First-principles data

Eu2RhSbO7 (space group Imma) by r2SCAN -> nearest-neighbour Sb–O distance 1.98 Å, nearest-neighbour Rh–O distance 2.01 Å, nearest-neighbour Eu–O distance 2.23 Å